DFT results

r²SCAN+rVV10 run on C2H2 on the bare cobalt (0001) surface, adsorbed without dissociation, 1.19/nm² (remark: this method missed its lab check) finished: adsorption energy, defined as E(adsorbate/surface) − E(surface) − E(free adsorbate) = -3.11 eV
ωB97M-V//ωB97X-D3(BJ) run on the gas-phase dissociation TiF(OH)2 → Ti(OH)2 + F (remark: not checked against measurements) finished: 0 K bond dissociation energy = 6.34 eV
ωB97M-V//ωB97X-D3(BJ) run on gas-phase dissociation SiMe3(NHSiMe3)⁺ → SiMe3⁺ + NHSiMe3 (remark: not checked against measurements) finished: dissociation energy at 0 K = 2.81 eV
one-shot HSE06 on r²SCAN+rVV10 orbitals and geometries run on unsupported (101) nanosheet comprising 7 cationic layers of orthorhombic Pca21-ZrO2, bulk polarization along c, pristine surfaces (remark: not checked against measurements; it may have no barrier to the lower form; only metastable; the k-mesh can miss a band edge) finished: bulk-based EA of the positively polarized surface = 1.21 eV, electron affinity E_vac − EC (bulk EC, surface with negative bound polarization charge) = 2.64 eV
DFT (r2SCAN) run on trigonal Ta2N (P-31m), Ni diffusing interstitially finished: Bader charge on Ni at the saddle point = -1.02 e, Ni magnetic moment at the saddle point = 0.0 Bohr magnetons, relaxation volume ΔV_rel at the transition state = 12.6 Å^3, shortest Ni–Ta separation in the transition-state geometry = 2.10 Å, shortest Ni–N separation in the transition-state geometry = 2.71 Å
ωB97M-V/SMD//B3LYP-D4 run on third transition state in the aqueous cleavage of the Si-N bond of Si(NH2)3-NH2 (a cluster model of silicon nitride) by OH⁻ with N(CH3)4⁺, 3 further explicit waters, etchant at 1 mol/L, its parts already together, associative path; at this point: Si-N breaks finished: Wiberg index of the scissile Si–N bond to the leaving group = 0.22, q_IAO(central Si) = 1.74 e, IAO charge on the leaving N = -0.80 e
HSE06-D3//r²SCAN+rVV10 run on N2O on partially silylated alpha-cristobalite SiO2(101) with 2.4 OSiMe3 and 2.4 OH per nm², coverage 0.61 per nm², reacted: CH3N2O (with CH3 from the surface, on Si) (remark: not checked against measurements; one of several forms of this termination; other products may be lower) finished: reactive adsorption energy relative to the gas-phase molecule (negative = exothermic) = -0.67 eV
DFT (PBEsol) run on vacancy-compensated Er-doped Pca2₁ ZrO2, Er on 6.25% of cation sites and vacancies on 1.56% of O sites, (001) thin film under -2% biaxial strain, one quasirandom Zr30Er2O63 supercell (remark: not checked against measurements) finished: average clamped static dielectric constant = 25.1, static dielectric constant perpendicular to the film plane at constant strain = 28.7, direction-averaged optical permittivity = 5.43, static dielectric constant for E ∥ a (long axis), clamped cell = 20.9, static dielectric tensor component ε22 at constant strain = 25.6, static k value along the polar c axis at fixed strain = 28.7
CCSD(T) with measured sublimation enthalpies and rev-vdW-DF2's formation energy of the solid run on reaction 2 TaI5(g) + 11 Al(CH3)3(g) → Ta2Al(s) + 10 Al(CH3)2I(g) + 13 CH3(g) finished: reaction enthalpy at 298 K = 16.26 eV
RPBE ΔSCF on r²SCAN+rVV10 geometries run on bare Pnma-NiSi(010) (shortest cell edge along b), surface Ni atom (bonded to 4 Si, and to S of the adsorbate; 0.1 Å above the adsorbate-free surface's top heavy atom) beside intact adsorbed COS, surface concentration Γ = 0.89 nm⁻² (remark: its lab check passed, but had no case like this; the thin slab distorts; the surface is metastable, as it has a lower form) finished: Ni 2p3/2 core-level shift with respect to the substrate line = -0.77 eV
r²SCAN+rVV10 run on amorphous hydrogenated silicon with 10 at.% hydrogen content (simulated as H12Si108), reaction Si-Si + H2O → Si-OH + H-Si of one molecule with one Si-Si bond, at one 2.45 Å bond picked for a low transition state, with the attacked Si bonded to 1 H and 3 Si, and the leaving Si to 4 Si at angles of 109°, 119° and 122° to the bond (remark: not checked against measurements; a learned potential made the glass; some cells of the glass have a lower form) finished: reactant complex energy with respect to the isolated molecule and the empty glass = -0.50 eV
HISS run on an O vacancy with added 2 Cl near the interface of amorphous SiO2 on amorphous InGaZnO4 (model 2), 1.2 Å into the amorphous InGaZnO4 from interface 1 (remark: one site in one model; the defect moves or rebonds away from this site; a nearby site is lower; a lower structure may be missing; includes a wider rearrangement of the stack; not checked against measurements) finished: energy change on passivation, atoms exchanged with Cl2 molecules, Fermi level at midgap of amorphous InGaZnO4 (negative if exothermic) = 0.09 eV, passivation energy from 2 HCl with H2 as by-product, negative when exothermic, Fermi level mid-gap in amorphous InGaZnO4 = 2.13 eV